1. substitutional molybdenum impurity on a host site 2.3 Å below the stepped (10-15) face of ruthenium: RPBE on rescaled rev-vdW-DF2 geometries (remark: the same calculation in rev-vdW-DF2 missed its lab check on pure metals) formation energy of substitutional Mo on the Ru site (referenced to the elemental solids) -0.58 eV, segregation energy E_seg with respect to the same type of site at a depth of 3.9 Å (negative if this site is favoured) -0.23 eV